{"compound": "Ni0.5Fe1.5B", "space_group": "I4/mcm, #140", "system": "disordered solid solution", "method": "r²SCAN", "average sphere-integrated spin moment magnitude per Fe atom [μ_B]": 2.43, "average sphere-integrated spin moment magnitude per Ni atom [μ_B]": 0.40, "average sphere-integrated spin moment magnitude per B atom [μ_B]": 0.13}
{"compound": "Ga0.625Fe0.375P", "space_group": "F-43m", "system": "random alloy", "method": "r²SCAN", "average sphere-integrated spin moment magnitude per Fe atom [μ_B]": 3.25}
{"compound": "Sr0.5Ba0.5Gd2O4", "space_group": "Pnma, #62", "system": "disordered solid solution", "method": "r²SCAN", "average sphere-integrated spin moment magnitude per Gd atom [μ_B]": 6.84}
{"compound": "LuV0.25Rh0.75O3", "space_group": "Pnma, #62", "system": "disordered solid solution", "method": "r2SCAN+U", "average sphere-integrated spin moment magnitude per V atom [μ_B]": 1.45}